{"formula": "BaSiSe3", "sg": "C2/m", "case": "(001) surface, 16.0 Å film", "xc": "PET-OMAD-S (machine-learned potential)", "γ_surf [J m⁻²]": 0.1}
{"formula": "Cs2RbAsF6", "sg": "Fm-3m", "case": "(110) surface, 13.3 Å film", "xc": "HISS+SOC", "computed VBM–CBM gap [eV]": 5.7}
{"formula": "Ba5V5O14", "sg": "P-3m1", "xc": "r2SCAN+rVV10", "density of electronic states g(E) within roughly 0.4 eV on either side of the Fermi level [states/eV per atom]": 0.262, "spin polarization near the Fermi level [%]": 96.74, "largest single-site spin moment (m_max) [μ_B]": 1.748}
{"formula": "Sr3SiS", "sg": "Imma", "xc": "r2SCAN", "cell volume per atom [Å³ per atom]": 34}
{"formula": "GdZnPO", "sg": "R-3m", "case": "(11-20) surface, 5.8 Å film", "xc": "r2SCAN", "IP [eV]": 4.3}
{"formula": "InGa3Al4As8", "sg": "Pm", "case": "neutral v_{In} defect, 64-atom cell, from the pure elements", "xc": "LDA", "remark": "doubtful: it includes the strain energy of another functional's geometry", "defect formation enthalpy ΔH_f [eV]": 3.2}
{"formula": "Cd3ZnTe4", "sg": "I-42m", "xc": "Stillinger-Weber (force field)", "elastic constant C44 [GPa]": 23.95, "ν_H": 0.305, "longitudinal sound speed in the polycrystalline material [km s⁻¹]": 3.520, "polycrystalline transverse sound velocity [km s⁻¹]": 1.865, "Debye temperature from elastic wave velocities [K]": 194.5}
{"formula": "V4Mo3", "sg": "R-3m", "case": "Mn_{V} defect (site 1 of 2), 1 in 16", "xc": "TM", "density of electronic states g(E) within roughly 0.4 eV on either side of the Fermi level [states/eV per atom]": 0.841}